Computed values

the gas-phase ion-pair formation e⁻ + ZrCl4(NMe3) → ZrCl4⁻ + NMe3⁺ + e⁻ / r²SCAN-D4//ωB97X-D3(BJ) (remark: not checked against measurements) / E<sub>th</sub> (thermochemical, 0 K) 6.90 eV
gas-phase dissociative ionization e⁻ + SiMe2I → SiMeI⁺ + CH3 + 2 e⁻ / PBE0-D3(BJ)//ωB97X-D3(BJ) (remark: not checked against measurements) / E<sub>th</sub> (thermochemical, 0 K) 10.66 eV
dissociative electron attachment to gas-phase SnBr<sub>3</sub> yielding Br⁻ and SnBr<sub>2</sub> / r²SCAN-D4//ωB97X-D3(BJ) (remark: not checked against measurements) / E<sub>th</sub> (thermochemical, 0 K) -1.69 eV
the gas-phase ion-pair formation e⁻ + Br2 → Br⁺ + Br⁻ + e⁻, parent molecule: bromine / ωB97M-V//ωB97X-D3(BJ) (remark: not checked against measurements) / E<sub>th</sub> (thermochemical, 0 K) 10.27 eV
electron-impact ion-pair formation from gas-phase BeI<sub>2</sub> giving BeI⁺ and I⁻ / CCSD(T)//ωB97X-D3(BJ) (remark: not checked against measurements) / E<sub>th</sub> (thermochemical, 0 K) 9.28 eV
loss of a neutral Re atom on electron ionization of gaseous Re(OH) to leave OH⁺ and 2 free electrons / ωB97M-V//ωB97X-D3(BJ) (remark: not checked against measurements; includes a large, rough spin-orbit shift) / E<sub>th</sub> (thermochemical, 0 K) 16.52 eV
process PbS(g) + e⁻ → Pb⁺(g) + S(g) + 2e⁻ / PBE0-D3(BJ)//ωB97X-D3(BJ) (remark: not checked against measurements) / E<sub>th</sub> (thermochemical, 0 K) 10.83 eV
gas-phase dissociative ionization e⁻ + (SiMe2OMe)2O → CH3Si(O)(CH3)OCH3 + SiMe2(OMe)⁺ + 2 e⁻, parent molecule: 1,3-dimethoxytetramethyldisiloxane / B2GP-PLYP-D3(BJ)//ωB97X-D3(BJ) (remark: not checked against measurements) / E<sub>th</sub> (thermochemical, 0 K) 12.02 eV
gas-phase dissociative electron attachment e⁻ + Ru(C6H6)(C4H6) → Ru(C6H6)⁻ + 1,3-C4H6, ligand: butadiene / B2GP-PLYP-D3(BJ)//ωB97X-D3(BJ) (remark: not checked against measurements) / E<sub>th</sub> (thermochemical, 0 K) 3.43 eV
gas-phase dissociative electron attachment e⁻ + As(SiMe3)Cl2 → AsCl2 + SiMe3⁻ / B2GP-PLYP-D3(BJ)//ωB97X-D3(BJ) (remark: not checked against measurements) / E<sub>th</sub> (thermochemical, 0 K) 2.00 eV
reaction SnCl<sub>3</sub>(NCO)(g) + e⁻ → SnCl<sub>3</sub>⁺(g) + NCO⁻(g) + e⁻ / PBE0-D3(BJ)//ωB97X-D3(BJ) (remark: not checked against measurements) / E<sub>th</sub> (thermochemical, 0 K) 8.68 eV
gas-phase dissociative electron attachment e⁻ + Zr(NMe2)2(OH) → Zr(NMe2)2⁻ + OH / r²SCAN-D4//ωB97X-D3(BJ) (remark: not checked against measurements) / E<sub>th</sub> (thermochemical, 0 K) 5.20 eV
gas-phase dissociative ionization e⁻ + Sn(SiMe3)Cl3 → Sn(SiMe3)Cl2⁺ + Cl + 2 e⁻ / r²SCAN-D4//ωB97X-D3(BJ) (remark: not checked against measurements) / E<sub>th</sub> (thermochemical, 0 K) 10.69 eV
SH⁺ + La(SH)<sub>2</sub> + 2e⁻ fragmentation channel of gas-phase La(SH)<sub>3</sub> under electron impact / r²SCAN-D4//ωB97X-D3(BJ) (remark: not checked against measurements) / E<sub>th</sub> (thermochemical, 0 K) 14.34 eV
gas-phase dissociative electron attachment e⁻ + benzotriazole → C6H4N3 (SMILES c1ccc2c(c1)[N]N=N2) + H⁻ / CCSD(T)//ωB97X-D3(BJ) (remark: not checked against measurements) / E<sub>th</sub> (thermochemical, 0 K) 3.70 eV
gas-phase dissociative ionization e⁻ + BH2(NMe3) → BH2 + NMe3⁺ + 2 e⁻ / CCSD(T)//ωB97X-D3(BJ) (remark: not checked against measurements) / E<sub>th</sub> (thermochemical, 0 K) 9.54 eV
dissociative electron attachment to gas-phase SOBr yielding O⁻ and SBr / B2GP-PLYP-D3(BJ)//ωB97X-D3(BJ) (remark: not checked against measurements) / E<sub>th</sub> (thermochemical, 0 K) 3.20 eV
Zn(O<sub>2</sub>CH)⁺ + O<sub>2</sub>CH + 2e⁻ channel in electron ionization of gas-phase Zn(O<sub>2</sub>CH)<sub>2</sub> / r²SCAN-D4//ωB97X-D3(BJ) (remark: not checked against measurements) / E<sub>th</sub> (thermochemical, 0 K) 12.61 eV
gas-phase dissociative attachment (e + BCl<sub>2</sub>(NCO) → NCO + BCl<sub>2</sub>⁻) / ωB97M-V//ωB97X-D3(BJ) (remark: not checked against measurements) / E<sub>th</sub> (thermochemical, 0 K) 4.32 eV
gas-phase ion-pair formation e⁻ + AlCl3(thf) → AlCl3⁻ + THF⁺ + e⁻, thf: tetrahydrofuran / PBE0-D3(BJ)//ωB97X-D3(BJ) (remark: not checked against measurements) / E<sub>th</sub> (thermochemical, 0 K) 9.16 eV
gas-phase dissociative electron attachment e⁻ + Mo(OEt) → Mo⁻ + OEt / r²SCAN-D4//ωB97X-D3(BJ) (remark: not checked against measurements; a structure keeps a stray imaginary mode) / E<sub>th</sub> (thermochemical, 0 K) 2.58 eV
gas-phase ion-pair formation e⁻ + HfCpF → HfCp⁺ + F⁻ + e⁻ / ωB97M-V//ωB97X-D3(BJ) (remark: not checked against measurements; spin-contaminated; a ground state's spin is unsure) / E<sub>th</sub> (thermochemical, 0 K) 9.57 eV
Zr(OH)<sub>2</sub>⁺ + OH + 2e⁻ channel in electron ionization of gas-phase Zr(OH)<sub>3</sub> / B2GP-PLYP-D3(BJ)//ωB97X-D3(BJ) (remark: not checked against measurements) / E<sub>th</sub> (thermochemical, 0 K) 11.87 eV
gas-phase dissociative electron attachment e⁻ + TiCl3(OPh) → TiCl2(OPh) + Cl⁻ / PBE0-D3(BJ)//ωB97X-D3(BJ) (remark: not checked against measurements) / E<sub>th</sub> (thermochemical, 0 K) 0.40 eV